First-principles data

crystal & space group & method & remark & total magnetic moment per atom [μ_B/atom] \\
\hline
MoZn₉ & R3m & r2SCAN & the magnetic order is undecided & 0.04 \\
Pb₂GeF₆ & P31m & r2SCAN & - & 0.00 \\
SrSiH6 & R-3 & r2SCAN+rVV10 & - & 0.00 \\
Hf₃Pt₃ZnSb₂ & Imm2 & HSE06 & - & 0.00 \\
SnS & R3 & r2SCAN & - & 0.00 \\
YMgGa & P4/nmm & LDA & - & 0.00 \\
LaAgSi & P6̄m2 & r2SCAN & - & 0.00 \\
LaY & R3̄m & r2SCAN & - & 0.00 \\
Se3Br2 & C2 & r2SCAN+rVV10 & - & 0.00 \\
Hf₂NS & P6₃/mmc & PBEsol & - & 0.00 \\
cubic Laves phase NaPt₂ & - & PBE & - & 0.00 \\
HgNbO3 & I41/amd & r2SCAN+rVV10 & - & 0.00 \\
Ac₃GaO₆ & P2₁/c & r2SCAN & - & 0.00 \\
La₂ZnO₂Te₂ & P4̄m2 & r2SCAN & - & 0.00 \\
K₂PdBr₄ (potassium tetrabromopalladate(II)) & P4/mmm & r2SCAN & - & 0.00 \\
Na₃AuO & Pm3̄m & HSE06 & - & 0.00 \\